First-principles data

thallium metaborate (P4_1)
functional: r2SCAN
net moment: 0.00 μB/atom

Cs4KNiO4 (Pbca)
functional: r2SCAN+U
energy of formation: -1.24 eV/atom

TiAgIn (F-43m)
functional: r2SCAN
net moment: 0.00 μB/atom

NaAgTa2O6 (R3)
functional: r2SCAN
net moment: 0.00 μB/atom

Pt16Sn16S15 (R3), temperature: 600, grain: 50
functional: Boltzmann equation in r2SCAN
mean lattice thermal conductivity at 600 K by the Boltzmann equation in r2SCAN: 2.57 W/(m K)
lattice thermal conductivity in its worst direction at 600 K by the Boltzmann equation in r2SCAN: 2.37 W/(m K)
ratio of the best direction's lattice thermal conductivity to the worst's at 600 K by the Boltzmann equation in r2SCAN: 1.26
mean width of the phonons, as a share of their frequency, at 600 K by the Boltzmann equation in r2SCAN: 1.14 %
share of the lattice thermal conductivity that is tunnelling between modes at 600 K by the Boltzmann equation in r2SCAN: 7.64 %
mean lattice thermal conductivity in grains of 50 nm at 600 K by the Boltzmann equation in r2SCAN: 1.21 W/(m K)

ZrIBr (R-3m)
functional: r2SCAN+rVV10
density: 5.94 g/cm³
cohesive energy: 4.21 eV/atom

NaPbMgInSe4(1 1 0) surface (Imma)
functional: r2SCAN
surface energy: 0.29 J/m2

NaLuO2 (R-3m)
functional: HSE06
calculated band gap: 5.49 eV

LiYMgF6 (P312)
functional: r2SCAN
density: 3.61 g/cm³
energy above competing phases: 40 meV/atom
cohesive energy: 5.35 eV/atom

Be5Si2N6 (Pmma)
functional: HSE06
energy of formation: -1.22 eV/atom

Pb2Ta2O7 (Cmc21)
functional: r2SCAN
remark: with spin-orbit coupling
energy above competing phases: 42 meV/atom

Lu4HfGe2O12 (P-1)
functional: Boltzmann equation in r2SCAN
share of the lattice thermal conductivity that is tunnelling between modes at 300 K by the Boltzmann equation in r2SCAN: 14.88 %
ratio of the best direction's lattice thermal conductivity to the worst's at 300 K by the Boltzmann equation in r2SCAN: 1.39
lattice thermal conductivity in its worst direction at 300 K by the Boltzmann equation in r2SCAN: 2.69 W/(m K)
mean width of the phonons, as a share of their frequency, at 300 K by the Boltzmann equation in r2SCAN: 3.07 %
mean lattice thermal conductivity in r2SCAN at 300 K: 3.3 W/(m K)

CsRbSiO3(1 1 0) surface (C2/m)
functional: r2SCAN
surface energy: 0.26 J/m2

InGa3BiSb3 (R3m)
functional: r2SCAN
shear modulus: 28 GPa
Young's modulus: 70 GPa

MgCdS2 (P3m1)
functional: r2SCAN+rVV10
density: 3.52 g/cm³
energy above competing phases: 29 meV/atom
cohesive energy: 3.53 eV/atom

Cu2CdO4 (I4_1/a)
functional: Boltzmann equation in r2SCAN+U
share of the lattice thermal conductivity that is tunnelling between modes at 300 K by the Boltzmann equation in r2SCAN+U: 3.93 %
ratio of the best direction's lattice thermal conductivity to the worst's at 300 K by the Boltzmann equation in r2SCAN+U: 1.26
lattice thermal conductivity in its worst direction at 300 K by the Boltzmann equation in r2SCAN+U: 8.50 W/(m K)
mean width of the phonons, as a share of their frequency, at 300 K by the Boltzmann equation in r2SCAN+U: 1.48 %
mean lattice thermal conductivity in r2SCAN+U at 300 K: 9.20 W/(m K)

Y7O6F9 (Pc)
functional: r2SCAN
volume: 13.2 Å³/atom

Zr2CO (I4_1/amd)
functional: linear response in r2SCAN
electron-phonon coupling λ: 0.66

LiZnSCl (R3m)
functional: r2SCAN
density: 2.87 g/cm³
energy above competing phases: 69 meV/atom
cohesive energy: 3.28 eV/atom

NF3 (P63)
functional: r2SCAN+rVV10
energy of formation: -0.56 eV/atom

LaGdCuTiO6 (P1)
functional: r2SCAN+U
bulk modulus: 146 GPa

Cs4Pr2Se3S4 (P2), gap: HSE06, wavelength: 589, thickness: 500
functional: r2SCAN with independent particles and HSE06's gap
spread of the onset of absorption between polarisations: 0.78 eV
absorption coefficient at 589 nm: 2.17 per μm
limiting solar efficiency of a film 500 nm thick: 18.1 %
electronic permittivity by independent particles: 4.90

BeZnSb4 (P4_1)
functional: r2SCAN
shear modulus: 29 GPa
Young's modulus: 72 GPa

MgPt3O6 (Cmmm)
functional: HSE06
energy of formation: -1.00 eV/atom

PbPt2S3 (P4_12_12)
functional: HSE06
calculated least direct gap: 1.99 eV

ScSeS(0 1 1) surface (P-1)
functional: r2SCAN
surface energy: 0.23 J/m2

KNaGa2BiSb7(0 0 1) surface (Pmn2_1)
functional: r2SCAN+rVV10
remark: may be polar
surface energy: 0.54 J/m2

TaReB(1 2 1) surface (Ima2)
functional: r2SCAN
surface energy: 3.06 J/m2

MgFe2PdO6 (R3)
functional: r2SCAN+U
volume: 10.3 Å³/atom

Na2CdBr4 (Pbam)
functional: r2SCAN+rVV10
energy of formation: -1.46 eV/atom

WO2(SeO3) (P2_1/m)
functional: r2SCAN+D4
shear modulus: 27 GPa
Young's modulus: 70 GPa

ZnBe4Se5 (R3m)
functional: r2SCAN
bulk modulus: 76 GPa